Computed values

| compound | symmetry | case | theory | result |
|---|---|---|---|---|
| RbGdMgTe3 | Cmcm | 155Gd Mössbauer spectrum | r2SCAN+rVV10 | isomer shift against a source in SmPd3 (Gd) 0.54 mm/s; quadrupole coupling (Gd) 3.05 mm/s; field gradient Vzz (Gd) 6.94 ×10²¹ V/m²; field gradient's asymmetry (Gd) 0.15 |
| MgTa4Ir5 | P4/mmm | - | r²SCAN | electrons per atom (filled shells, Ta 5d) 3.9; band centre from the Fermi level (filled shells, Ta 5d) -3.16 eV; electrons per atom (filled shells, Ir 5d) 8.0; band centre from the Fermi level (filled shells, Ir 5d) -3.36 eV |
| Cm3Os2O10 | P-1 | - | r²SCAN | volume 12.6 Å³ per atom |
| Zr3Ir2PtAl3 | P-62m | - | r²SCAN | absorption of a small sphere in water (400 to 700 nm) 12 μm²/μm³; absorption of a small sphere in water (700 to 1350 nm) 4.5 μm²/μm³ |
| Tl2PuF6 | Immm | - | r2SCAN+U | nearest neighbours (Pu–F) 2.21 Å; nearest neighbours (Tl–F) 2.79 Å |
| Ca2AgGa7 | P4mm | - | r²SCAN | states at the Fermi level 0.22 per eV per atom |
| NaAg2PS4 | I-42m | - | r²SCAN | electron mass (in the ab plane) 0.29 m_e; electron mass (along c) 0.28 m_e |
| MnCo3 | P4/mmm | - | r²SCAN | states at the Fermi level 0.69 per eV per atom |
| Cs2UO2F4 | C2/m | - | r2SCAN shifted to the HSE06 gap+SOC | onset of direct absorption at 1 per μm 5.96 eV; calculated onset above band gap 1.24 eV; onset of direct absorption at 10 per μm 6.41 eV; direct absorption at 589 nm 0.00 per μm; efficiency of an ideal solar cell 0.5 μm thick by direct absorption 0.0 % |
| Li4HfTiO6 | C2 | - | r²SCAN | volume 9.5 Å³ per atom |
| ordered Pa3PTe1.5S0.5 | C2/m | - | r2SCAN+rVV10 | states at the Fermi level 1.61 per eV per atom |
| AgSiF6 | P-1 | - | r²SCAN | volume 12.1 Å³ per atom |
| Ti2Cr4Ge3C3 | C2/c | - | r²SCAN | volume 12.0 Å³ per atom |
| MgMn5O9F | P1 | - | r2SCAN+U | mean Bader charge (Mg) 1.77 e; mean Bader charge (Mn) 1.89 e; mean Bader charge (O) -1.16 e; mean Bader charge (F) -0.77 e |
| Pd6CuSn | P4/mmm | - | r²SCAN | colour CIELAB (L*) 83; colour CIELAB (a*) -1; colour CIELAB (b*) 5; colour CIELAB (C*) 5 |
| Pb2SbI | R-3m | - | r2SCAN+rVV10 | nearest neighbours (Pb–Sb) 3.12 Å; nearest neighbours (Pb–I) 3.47 Å |
| ordered SrW0.5Mo0.5O3 | P21/c | - | r2SCAN+U | net moment 0.00 μB per atom |
| Ba3In2(HPO3)6 | R-3 | - | r²SCAN | energy of formation -2.17 eV per atom |
| La3ZnSi3 | Imm2 | - | r²SCAN | volume 24.5 Å³ per atom |
| TiTaMoRu | F-43m | - | r²SCAN | permittivity at 633 nm (ε1) 7.8; permittivity at 633 nm (ε2) 40 |
| SrY2MnN4 | Cmcm | - | r²SCAN | net moment 0.00 μB per atom |
| Na6HgF12 | R-3 | - | r²SCAN | nearest neighbours (Hg–F) 2.08 Å; nearest neighbours (Na–F) 2.24 Å |
| Y2GaAl | P21/m | - | r²SCAN | plasma frequency 2.96 eV; rms Fermi velocity 3.75 ×10⁵ m/s; resistivity times mean free path 22.3 ×10⁻¹⁶ Ω m²; lowest plasma frequency 2.37 eV; highest plasma frequency 3.46 eV; resistivity times mean free path along best axis 16.5 ×10⁻¹⁶ Ω m² |
| C19H11NO3 | P-1 | - | r2SCAN+rVV10 | mean Bader charge (C) 0.18 e; mean Bader charge (H) 0.13 e; mean Bader charge (O) -1.19 e; mean Bader charge (N) -1.23 e |